Computed values

- Tl2LaP2S7 (C2/m): r2SCAN + spin-orbit coupling magnitude of the valence-band spin splitting 0.00 meV, k-linear spin-splitting coefficient of the valence band 0.00 eV Å, spin-orbit-induced spin splitting in the conduction band 0.00 meV, spin-splitting coefficient α for conduction electrons 0.00 eV Å